Calculated properties

According to r2SCAN, Li6TeO6 [R-3] has a formation enthalpy of -1.96 eV/atom.
At the GAM level, La3YBiSb3 [Amm2, #38] shows a formation enthalpy of -0.72 eV/atom.
At the r2SCAN level, Ba2Ca2LiZn [Amm2, #38] shows a formation enthalpy of -0.06 eV/atom.
According to MS-B86bl, Au5In2Bi2 [P-3m1, #164] has a formation enthalpy of -0.07 eV/atom.